Computed values

amorphous InGaZnO4 of low density (4.75 g/cm³), In atom (bonded to 4 O at 2.00 to 2.08 Å), defect-free, quenched sample 1 by HSE06 on r2SCAN geometries (remark: such values missed their lab check, which had only other elements; a learned potential made the glass) => ¹¹⁵In quadrupolar coupling constant C_Q -293 MHz